* La2Ta2O5Se2 (space group I4/mmm): r2SCAN meta-GGA unit cell dimension a 4.083 Å, length of lattice vector c 23.42 Å